{"formula": "Ge1 O1", "sg": "No. 44", "case": "2D sheet, 2 layers", "xc": "MVS", "ionization potential [eV]": 6.19}